Simulation summary

1. cubic barium fluoride (space group Fm-3m), input structure in space group C2/m: HSE06 hybrid DFT calculated min. direct gap 8.875 eV, energy relative to the fluorite phase 0.000 meV/atom; vs experiment: smallest direct gap 11.0 eV (fluorite, single crystal, Γ15-Γ1 interband transition, above exciton peak, reflection spectra)
2. Nb2Cs2TeSSe4 (space group P1): PET-MAD-S 1.6 (machine-learned potential) lowest zone-center optical phonon frequency (negative if imaginary) 35.63 cm-1